compound  space group  case  functional  remark  result
tetragonal PbTiO3  P4mm, tetragonal  Al_Pb center  HSE  -  closest aluminum–oxygen distance, charge state +1 1.79 angstrom; off-centre displacement of the Al atom at charge +1 1.30 angstrom; closest aluminum–oxygen distance, charge state 0 1.79 angstrom; off-centre displacement of the Al atom at charge 0 1.31 angstrom
clean Si-Co-Si trilayer-terminated CoSi2(111)  -  surface Co atom (bonded to 7 Si, and to C of the adsorbate; 0.2 Å below the adsorbate-free surface's top heavy atom) beside intact adsorbed Mo(CO)6, coverage 0.91 × 10¹⁴ cm⁻²  RPBE ΔSCF on r2SCAN+rVV10 geometries  its lab check passed, but had no case like this; its calibration, in a metal, may not carry over; at best metastable, as a reacted form is lower  Co 2p3/2 core-electron binding energy (CEBE) from EF on a scale anchored to one measured line 779.00 eV
InGaZnO4  P2/m  Ga on Zn's site next to a vacancy of Zn, Ga and Zn ordered in rows, charge -1  r²SCAN  -  Bader charge of one O atom 3.4 Å from the defect center (higher value of the 2 types at that distance) -1.22 e; mean QTAIM charge q(Zn) of 2 atoms 3.6 Å from the centre of the defect 1.33 e; Bader charge of one Ga atom 4.3 Å from the defect center 1.92 e; mean QTAIM charge q(O) of 2 atoms 4.3 Å from the centre of the defect -1.31 e
the gas-phase dissociative ionization e⁻ + Ni(CO)3(NH3) → Ni(CO)3⁺ + NH3 + 2 e⁻  -  -  ωB97M-V//ωB97X-D3(BJ)  not checked against measurements; far from the other functionals; the double hybrid and the other functionals disagree  thermochemical threshold at 0 K 8.11 eV
MoH2 adsorbed on the Mo (111) facet  -  -  rev-vdW-DF2  this method missed its lab check  formation energy from bulk Mo and gaseous H2 -1.12 eV
gas-phase reaction Cr(CO)5(CNMe) → Cr(CO)4(CNMe) + CO  -  CNMe: methyl isocyanide  ωB97M-V//PBE0-D3(BJ)  this method missed its lab check  ΔH_diss(298 K) of the bond 159.9 kJ/mol; reaction Gibbs energy, ΔrG, at T = 298 K and p = 1 bar 105 kJ/mol; reaction Gibbs energy, ΔrG, at T = 500 K and p = 1 bar 67 kJ/mol; reaction Gibbs energy, ΔrG, at T = 700 K and p = 1 bar 30 kJ/mol
wurtzite GaN with Sc on 4.17% of the cation sites  -  stress-free, one quasi-random Ga46Sc2N48 cell, single domain  HSE  not checked against measurements  C11 355 GPa; C12 134 GPa; C13 102 GPa; C33 378 GPa; C44 97 GPa
4H-SiC  P63mc, hexagonal  Li_Si center, 2a site, CN = 4 (C), d_avg = 1.88 Å  G0W0@r2SCAN + r2SCAN relaxation energies  an unsure finite-size correction; the host's gap may be too narrow; not converged with the cell's size; not checked against measurements  triple acceptor level (2−/3−) above Ev 2.22 eV
W_6 cluster on a 1T-PtSe2 monolayer  -  most stable three-dimensional or standing geometry  r2SCAN+rVV10  -  d_min(W-W) in the cluster 2.45 angstrom; nearest-neighbor distance to a surface Se atom 2.44 angstrom; Σq_Bader over the cluster atoms 1.95 e; net Hirshfeld spin moment of the cluster 0.3 Bohr magnetons; adhesion energy relative to the free cluster frozen in its supported geometry (positive = bound) 8.30 eV
interstitial O in amorphous In-Ga-Zn oxide (In:Ga:Zn = 4:1:1)  -  at a site where it rests at charge 0 as a peroxide ion, with O bonded to Zn at 2.04 Å, In at 2.20 Å, In at 2.46 Å, and O bonded to In at 2.10 Å, In at 2.35 Å  HSE06 (relaxed in HSE06)  a learned potential made the glass; not checked against measurements, and a related check on crystals missed; one site in one model  correlation energy U -0.93 eV
gas-phase silyl group transfer between RuCl2(CO)3 and Si2H6 producing Ru(SiH3)Cl(CO)3 and SiH3Cl  -  -  ωB97X-D3(BJ)  -  entropy change from separated reactants to the transition state on the singlet potential energy surface at 298 K and 1 bar -190.2 J/(mol K); zero-point energy of the singlet transition state relative to the separated reactants 11.0 kJ/mol
Cu  Fm-3m, cubic  atomic Cl adsorbate on the (111)-oriented surface, stepped (557) without reconstruction, close-packed A step with fourfold microfacet, 12.4 Å terrace width, 7.6 Å of step per Cl  r2SCAN+rVV10 on rescaled PBEsol geometries  not checked against measurements  step-edge binding energy Eb (most favourable terrace site to most favourable step site, positive for attraction to the step) 0.31 eV; step energy change Δβ per unit length (Cl moved from terrace to step) -41 meV/Å; log10 of the step-to-terrace site occupancy ratio (most stable site of each, dilute Boltzmann estimate at 25 °C) 5.2; log10 of the step-to-terrace site occupancy ratio (most stable site of each, dilute Boltzmann estimate at 200 °C) 3.3; log10 of the step-to-terrace site occupancy ratio (most stable site of each, dilute Boltzmann estimate at 400 °C) 2.3